We ran HSE06 with spin–orbit coupling on the interface of Ga₀.₆₂₅In₀.₃₇₅As with Ga₀.₈₁₂₅In₀.₁₈₇₅As, coherently strained to (001)-oriented In₀.₁₂₅Al₀.₈₇₅As and found that its electron barrier from Ga0.625In0.375As into Ga0.8125In0.1875As is 0.130 eV, its hole barrier from Ga0.625In0.375As into Ga0.8125In0.1875As is 0.0735 eV, its computed band gap Eg of Ga0.625In0.375As is 0.788 eV and its computed band gap Eg of Ga0.8125In0.1875As is 0.992 eV.

When the interface of GaSb₀.₂₅As₀.₇₅ with In₀.₄₃₇₅Al₀.₄₃₇₅Ga₀.₁₂₅As, coherently strained to (001)-oriented In₀.₃₇₅Al₀.₆₂₅As is calculated with HSE06 with spin–orbit coupling, the electron barrier from GaSb0.25As0.75 into In0.4375Al0.4375Ga0.125As is 0.124 eV, the hole barrier from GaSb0.25As0.75 into In0.4375Al0.4375Ga0.125As is 0.503 eV, the computed band gap Eg of GaSb0.25As0.75 is 0.742 eV and the computed band gap Eg of In₀.₄₃₇₅Al₀.₄₃₇₅Ga₀.₁₂₅As is 1.37 eV.

When the interface of GaSb with Al₀.₆₈₇₅In₀.₃₁₂₅As, coherently strained to (110)-oriented In₀.₇₅Al₀.₂₅As is calculated with HSE06 with spin–orbit coupling, the electron barrier from GaSb into Al0.6875In0.3125As is -0.309 eV, the hole barrier from GaSb into Al0.6875In0.3125As is 1.03 eV, the computed band gap Eg of GaSb is 0.589 eV and the computed band gap Eg of Al0.6875In0.3125As is 1.30 eV.

When GaAs0.4375Sb0.5625/AlAs0.5Sb0.5 on InP(001) is calculated with HSE06 with spin–orbit coupling, the electron barrier from GaAs₀.₄₃₇₅Sb₀.₅₆₂₅ into AlAs₀.₅Sb₀.₅ is 0.347 eV, the hole barrier from GaAs₀.₄₃₇₅Sb₀.₅₆₂₅ into AlAs₀.₅Sb₀.₅ is 0.527 eV, the computed band gap Eg of GaAs₀.₄₃₇₅Sb₀.₅₆₂₅ is 0.693 eV and the computed band gap Eg of AlAs₀.₅Sb₀.₅ is 1.57 eV.